{"formula": "CsScO2", "sg": "P4/nmm", "xc": "AFQMC on cohesion (against r2SCAN+rVV10)", "AFQMC correction to the cohesive energy [eV per atom]": -0.22}